DFT results

rSCAN gives Ti3SrBa2O9 (P4mm) a computed minimum direct energy gap of 2.586 eV.

rSCAN predicts that TiSiC2 (P3m1) has a computed minimum direct energy gap of 1.506 eV.

HSE06@PBE gives MoLaNaO5 (P4/nmm) (under an applied pressure of 3 GPa) a computed minimum direct energy gap of 4.980 eV.

HSE06@PBE predicts that Zn3CdSTe3 (Pm) (ε_biax = +2% in the (001) plane, all other strains zero) has a computed minimum direct energy gap of 1.419 eV.